First-principles data

r²SCAN+U gives ZrUSr2O6 (P21/c) an abs(CQ) for Zr of 7.64 MHz and a position of the highest-frequency peak in the zirconium NQR spectrum of 2.21 MHz.